[HSE06 with spin–orbit coupling] Zn0.6875Mg0.3125O/Mg0.25Cd0.125Zn0.625O, (10−10) orientation, at the in-plane lattice constant of GaN: conduction band offset of Mg0.25Cd0.125Zn0.625O with respect to Zn0.6875Mg0.3125O = -0.386 eV, theoretical E_g(Zn0.6875Mg0.3125O) = 3.13 eV, theoretical E_g(Mg0.25Cd0.125Zn0.625O) = 2.71 eV